Formula	Case	Theory	Remark	Result
adlayer of EtCp on Co/Si-terminated CoSi<sub>2</sub>(110)	A = 1.62 nm²	optB88-vdW//rev-vdW-DF2	not checked against measurements	average formation energy per adsorbate at a coverage of 0.6 nm⁻², relative to gas-phase CH<sub>4</sub> and H<sub>2</sub> 6.13 eV; average formation energy per adsorbate at a coverage of 1.2 nm⁻², relative to gas-phase CH<sub>4</sub> and H<sub>2</sub> 6.25 eV; average formation energy per adsorbate at a coverage of 1.9 nm⁻², relative to gas-phase CH<sub>4</sub> and H<sub>2</sub> 6.35 eV; average formation energy per adsorbate at a coverage of 2.5 nm⁻², relative to gas-phase CH<sub>4</sub> and H<sub>2</sub> 6.40 eV; average formation energy per adsorbate at a coverage of 3.1 nm⁻², relative to gas-phase CH<sub>4</sub> and H<sub>2</sub> 6.43 eV; average formation energy per adsorbate at a coverage of 4.9 nm⁻², relative to gas-phase CH<sub>4</sub> and H<sub>2</sub> 6.77 eV
chlorine adatom layer on the silicon-terminated Mo<sub>3</sub>Si(110) surface	A = 1.35 nm²	r2SCAN+rVV10//rev-vdW-DF2	not checked against measurements; the surface itself rearranges; at best metastable in rev-vdW-DF2; may be far too high, as forms that rebuild the surface were set aside	average formation energy per adsorbate with respect to Cl<sub>2</sub> gas, 13.3 adsorbates/nm² -1.45 eV
an adlayer of atomic N on Al/Rh-terminated RhAl(110)	1.01 nm² cell	optB88-vdW//rev-vdW-DF2	not checked against measurements; the surface itself rearranges	average formation energy per adsorbate with respect to N<sub>2</sub> gas, 5.9 adsorbates/nm² 0.09 eV; average formation energy per adsorbate with respect to N<sub>2</sub> gas, 7.9 adsorbates/nm² 0.18 eV; average formation energy per adsorbate with respect to N<sub>2</sub> gas, 9.9 adsorbates/nm² 0.22 eV; average formation energy per adsorbate with respect to N<sub>2</sub> gas, 11.9 adsorbates/nm² 0.28 eV
CHC adlayer/MoSi<sub>2</sub>(10-11) (hexagonal phase, Si-terminated)	A = 1.07 nm²	r2SCAN+rVV10//rev-vdW-DF2	not checked against measurements	average formation energy per adsorbate at a coverage of 0.9 nm⁻², relative to gas-phase CH<sub>4</sub> and H<sub>2</sub> 2.52 eV; average formation energy per adsorbate at a coverage of 1.9 nm⁻², relative to gas-phase CH<sub>4</sub> and H<sub>2</sub> 2.65 eV; average formation energy per adsorbate at a coverage of 2.8 nm⁻², relative to gas-phase CH<sub>4</sub> and H<sub>2</sub> 2.82 eV; average formation energy per adsorbate at a coverage of 4.7 nm⁻², relative to gas-phase CH<sub>4</sub> and H<sub>2</sub> 3.03 eV; average formation energy per adsorbate at a coverage of 6.6 nm⁻², relative to gas-phase CH<sub>4</sub> and H<sub>2</sub> 3.25 eV